Computed values

[harmonic transition-state theory on r2SCAN+rVV10//rev-vdW-DF2] the reaction Ru(Me-amd)2(CO)2* + O* → Ru(Me-amd)(CO)2* + CH3NC(CH3)(O)NCH3* on Ru(10-15) precovered with 5.9 O per nm², 1.69 nm² cell, Me-amd: N,N'-dimethylacetamidinate (remark: the same calculation in rev-vdW-DF2 missed its lab check on clean surfaces' barriers; the layer rearranges into a higher form than its reference, and a lower one may exist; the search may have missed a lower arrangement of the layer; the path's real top is probably higher; only an estimate, as no saddle converged; may be too fast, as any rise to the separated fragments isn't counted): log10 of the forward rate constant in s⁻¹ (200 °C, per site at unit coverages) = -2.1, log10 of the forward rate constant in s⁻¹ (300 °C, per site at unit coverages) = 0.3, log10 of the forward rate constant in s⁻¹ (400 °C, per site at unit coverages) = 2.0
[harmonic transition-state theory on r2SCAN+rVV10//rev-vdW-DF2] the reaction MoF5* → MoF4* + F* on Mo(110) precovered with 10.7 F per nm², 1.12 nm² cell (remark: the same calculation in rev-vdW-DF2 missed its lab check on clean surfaces' barriers; the layer rearranges into a higher form than its reference, and a lower one may exist; an adsorbed state may be short-lived; it may split as it lands; the layer has a lower arrangement that the search missed; may be too fast, as any rise to the separated fragments isn't counted): log10 of the forward rate constant in s⁻¹ (200 °C) = 10.1, log10 of the forward rate constant in s⁻¹ (300 °C) = 10.5, log10 of the forward rate constant in s⁻¹ (400 °C) = 10.8
[harmonic transition-state theory on rev-vdW-DF2] surface step H₂O* + I* → HI* + OH* on the Sc/Si-terminated (010) surface of ScSi, indexed with axes c < a < b (remark: this method missed its lab check on barriers): log10 of the forward rate constant in s⁻¹ (200 °C, per site at unit coverages) = 1.4, log10 of the forward rate constant in s⁻¹ (300 °C, per site at unit coverages) = 3.2, log10 of the forward rate constant in s⁻¹ (400 °C, per site at unit coverages) = 4.4, log10 of the backward rate constant in s⁻¹ (300 °C, per site at unit coverages) = 12.0
[harmonic transition-state theory on RPBE//rev-vdW-DF2] the reaction Ni(acac)2* → Ni(CH3C(O)CHC(CH2)O)(acac)* + H* on Ni/Si-terminated NiSi(111) precovered with 5.2 Cl per nm², 1.54 nm² cell, acac: acetylacetonate (remark: the layer rearranges into a higher form than its reference, and a lower one may exist; the search may have missed a lower arrangement of the layer; may be too fast, as any rise to the separated fragments isn't counted; the reactant is unbound in this method, so this means little): log10 of the forward rate constant in s⁻¹ (200 °C) = -1.0, log10 of the forward rate constant in s⁻¹ (300 °C) = 1.4, log10 of the forward rate constant in s⁻¹ (400 °C) = 3.1